First-principles data

At the transition-state theory on r²SCAN+rVV10 level, trimethylaluminium adsorbed on a full inhibitor layer of acetic acid (bound by AcOH + OH* → C2H3O2* + H2O; 3.4 per nm²), less one molecule per cell, on amorphous SiO2 with 4.1 OH per nm² (1.45 nm² cell, gas at 10 Pa) (remark: not checked against measurements; one patch of a glass that a learned potential made; the slab has a lower form; with estimated vibrations) shows a base-10 logarithm of the equilibrium fractional coverage of the intact adsorbate at 250 °C, without reactions of -3.5.